Task: estimate the r2SCAN ΔSCF on r2SCAN+rVV10 geometries result for a surface O atom (bonded to Si, and to Si of the adsorbate; 0.4 Å below the adsorbate-free surface's top heavy atom) beside the adsorbed product of the step O-Si(OEt)3* + H2O → O-Si(OH)(OEt)2* + EtOH (earlier: Si(OEt)4 binds at O-H and loses OEt as EtOH) on a-SiO2 (4.1 OH/nm²) (surface coverage 0.69 nm⁻²) (remark: its lab check passed, but had no case like this; one small patch, and a learned potential made the glass; the surface is metastable, as it has a lower form; the product may have lower forms).
Answer: O 1s BE (vs. E_vac of the adsorbate-free surface, one-point calibration to experiment) 537.97 eV, O 1s binding energy shift relative to the substrate peak -0.24 eV, ΔBE_initial(O 1s) vs. substrate peak -0.29 eV and final-state (screening) contribution to the O 1s binding energy shift from the substrate line 0.05 eV